LaNiSi₂(001) surface (space group Cmcm, orthorhombic), 8.2 Å thick film
functional: r²SCAN
mean NN distance: 2.517 Å
slab thickness d between the centres of the outermost atoms: 6.350 Å
closest atom–atom distance: 2.256 Å

PdNiGe₂(100) surface (space group Pmn2₁, orthorhombic), 3.5 Å thick film
functional: r²SCAN
mean NN distance: 2.443 Å
slab thickness d between the centres of the outermost atoms: 2.649 Å
closest atom–atom distance: 2.443 Å

MgCdZn2Te4 (space group Cm), (010) surface, 6.6 Å film
functional: GGA-PBEsol
mean NN distance: 2.641 Å
slab thickness d between the centres of the outermost atoms: 4.918 Å
closest atom–atom distance: 2.568 Å

tetrataenite (NiFe), (101) surface plane, 12.3 Å thick film
functional: GGA-PBE
mean NN distance: 2.486 Å
slab thickness d between the centres of the outermost atoms: 10.24 Å
closest atom–atom distance: 2.475 Å